At the harmonic transition-state theory on r²SCAN+rVV10//rev-vdW-DF2 level, loss of a C atom from CC(O)O* to the Ru(10-15) surface, leaving CO2* + C* (remark: the same calculation in rev-vdW-DF2 missed its lab check on barriers) shows a base-10 logarithm of the forward reaction rate constant in s⁻¹ at 200 °C of 2.2, a base-10 logarithm of the forward reaction rate constant in s⁻¹ at 300 °C of 4.3, a base-10 logarithm of the forward reaction rate constant in s⁻¹ at 400 °C of 5.7 and a log10 kb (s⁻¹ per site, unit coverages) at 300 °C of 3.3. According to harmonic transition-state theory on optB88-vdW//rev-vdW-DF2, MoO2* → MoO* + O* on Mo(110) (remark: the same calculation in rev-vdW-DF2 missed its lab check on barriers; the saddle has no imaginary mode on a rigid slab; an earlier saddle may be higher) has a base-10 logarithm of the forward reaction rate constant in s⁻¹ at 200 °C of 11.0, a base-10 logarithm of the forward reaction rate constant in s⁻¹ at 300 °C of 11.3, a base-10 logarithm of the forward reaction rate constant in s⁻¹ at 400 °C of 11.5 and a log10 kb (s⁻¹ per site, unit coverages) at 300 °C of 11.0.